Simulation summary

[rev-vdW-DF2] ordered HfS0.4Se1.6 [C2/m]: heat of formation = -1.42 eV atom⁻¹
[DFT (PBEsol)] InAgIrMg [P-43m]: heat of formation = -0.20 eV atom⁻¹
[GAM] LaLuCu2O4 [P-3m1]: heat of formation = -2.03 eV atom⁻¹
[vdW-DF-cx] CuYO3 [Pm-3m] (remark: doubtful: it includes the strain energy of another functional's geometry): heat of formation = -2.03 eV atom⁻¹
[PET-OMAD-S (machine-learned potential)] MoTaHf4Zr2Ge4 [I4mm]: heat of formation = -0.40 eV atom⁻¹
[r2SCAN+D3(BJ)] PdHF6 [C2/m]: heat of formation = -1.23 eV atom⁻¹
[DFT (PBEsol)] cadmium telluride (CdTe) [P6422]: heat of formation = -0.30 eV atom⁻¹ [experiment: CdTe (zincblende, F-43m): formation enthalpy -22.1 kcal/mol, or -0.479 eV/atom]
[HSE06 hybrid DFT] Ag3Ti [Fm-3m] (remark: doubtful: it includes the strain energy of another functional's geometry): heat of formation = 0.21 eV atom⁻¹
[MACE-MPA-0 (machine-learned potential)] InScO3 [P63/mmc]: heat of formation = -2.66 eV atom⁻¹
[PET-OMat-S (machine-learned potential)] Cu2NiBa [R-3m]: heat of formation = 0.00 eV atom⁻¹
[r2SCAN meta-GGA] Ni3RuV2 [P4/mmm]: heat of formation = -0.04 eV atom⁻¹
[r2SCAN+rVV10] PdNiPt10 [P2/m] (remark: doubtful: it includes the strain energy of another functional's geometry): heat of formation = 0.01 eV atom⁻¹